Computed values

With LAK on r²SCAN geometries, we obtain for an In atom (bonded to 5 O at 2.07 to 2.20 Å) in low-density amorphous InGaZnO₄ (5.53 g/cm³) (melt-quench model no. 8, without defects) (remark: such values missed their lab check, which had only other elements; a learned potential made the glass) a ¹¹⁵In NQCC (C_Q) of 45 MHz.